First-principles data

BaAgGaSn2 intermetallic (space group I-4m2) / r2SCAN meta-GGA / N(E_F): 0.25 per eV per atom